monoclinic ZrO2 (P2_1/c), molybdenum-for-zirconium substitution (MoZr), total magnetic moment 2 μB for q = 0 and 3 μB for q = -1
functional: HISS
remark: the host also self-traps holes; such values missed their lab check
vertical emission energy for radiative hole capture at charge state -1: 2.96 eV
vertical excitation energy from the VBM to the defect level, initial charge state 0: 5.84 eV